At the MACE-MPA-0 (machine-learned potential) level, Rb4RuO4 in #12 shows an atomic volume of 22 A^3/atom.
At the HSE level, TiRhPtCu in #47 (at 4.5 GPa) shows an atomic volume of 13 A^3/atom.